| formula | symmetry | theory | remark | net spin moment [μ_B/atom] |
|---|---|---|---|---|
| D022 TiAl3 | - | r2SCAN meta-GGA | - | 0.0 |
| SrIn3 | P63/mmc | r2SCAN meta-GGA | - | 0.0 |
| monoclinic NbOBr2 | C2 | optB86b-vdW | - | 0.0 |
| tetragonal Ta3Se2 | I4/mmm | vdW-DF3-opt2 | - | 0.0 |
| tetragonal CoPtP | P4/nmm | r2SCAN meta-GGA | - | 0.0 |
| tetragonal Y7Ru2N4 | I4/mmm | r2SCAN+rVV10 | - | 0.0 |
| hexagonal Sr2Au3Hg | P-6m2 | r2SCAN meta-GGA | - | 0.0 |
| rhombohedral Ca3(PO4)2 | R-3 | r2SCAN meta-GGA | - | 0.0 |
| monoclinic Ag2ZrBr6 | C2/m | r2SCAN+rVV10 | - | 0.0 |
| rhombohedral NaAgSn2Te4 | R-3m | r2SCAN+rVV10 | - | 0.0 |
| tetragonal Zr2Zn | I4/mmm | DFT (PBEsol) | - | 0.0 |
| NaSrRh4B4 | F222 | r2SCAN meta-GGA | - | 0.0 |
| monoclinic Li3FeF6 | C2 | r2SCAN+U | - | 0.0 |
| cubic perovskite TlCaF3 | - | r2SCAN meta-GGA | - | 0.0 |
| InOBr | Pmmn | optB86b-vdW | - | 0.0 |
| hexagonal Ta2WB6 | P6/mmm | rev-vdW-DF2 | - | 0.0 |
| LaIr2Si2N | I4/mmm | r2SCAN meta-GGA | - | 0.0 |
| orthorhombic TaI2Cl2 | Immm | optB86b-vdW | - | 0.0 |
| tetragonal RbInI2 | P4/mmm | r2SCAN+rVV10 | - | 0.0 |
| tetragonal Ni3BeH | P4/mmm | r2SCAN meta-GGA | - | 0.0 |
| hexagonal AlNbN2 | P6_3/mmc | r2SCAN+rVV10 | - | 0.0 |
| orthorhombic RaAu | Cmcm | r2SCAN meta-GGA | - | 0.0 |
| orthorhombic Hf(CN2)2 | Pbcn | r2SCAN meta-GGA | - | 0.0 |
| monoclinic Ti(SCN)2Cl2 | P2_1/c | r2SCAN+D4 | - | 0.0 |
| Hg3PoF6 | R-3 | optB86b-vdW | - | 0.0 |
| rhombohedral Hg6(PF6)Te4F3 | R-3 | r2SCAN meta-GGA | - | 0.0 |
| orthorhombic AlPO4 | Cmcm | r2SCAN meta-GGA | - | 0.0 |
| tetragonal YC2 | I4/mmm | DFT (PBE) | - | 0.0 |
| cubic Rh2HfAl | Fm-3m | r2SCAN meta-GGA | - | 0.0 |
| cubic HoPd2Tl | Fm-3m | r2SCAN meta-GGA | 4f moments left out | 0.0 |
| cubic BaBi3 | Pm-3m | r2SCAN meta-GGA | - | 0.0 |
| orthorhombic CsRbPtP2 | Cmcm | r2SCAN+rVV10 | - | 0.0 |